Calculated properties

SrCaGa4H4 (P-3m1)
functional: r²SCAN
cell volume per atom: 14.9 Å³/atom

In2TeSe2 (I4_1md)
functional: r²SCAN+rVV10
B_0: 18 GPa

Ce2FeZn6 (Fm-3m)
functional: r²SCAN
largest atom-resolved magnetic moment: 2.71 μB
saturation magnetization: 0.00 T
magnitude of the spin polarisation of the Fermi-level density of states: 0.0 %
energy advantage of parallel spin alignment over the best alternative arrangement: -40 meV per magnetic atom

AlSe (R3m)
functional: HSE06
theoretical min. direct gap: 2.94 eV

YNi8BeSi4 (I4/mcm)
functional: r²SCAN
calculated density: 6.87 g/cm3
cohesion energy: 5.19 eV/atom
density of states at the Fermi level: 0.617 per eV per atom

CaTiF6 (Fm-3m)
functional: PBE
ΔE_f: -3.65 eV/atom

CsAuF6 (R-3)
functional: r²SCAN
theoretical min. direct gap: 2.94 eV

Mn2GeO5 (C2/c)
functional: r²SCAN
largest atom-resolved magnetic moment: 3.24 μB
saturation magnetization: 0.00 T
energy advantage of parallel spin alignment over the best alternative arrangement: -52 meV per magnetic atom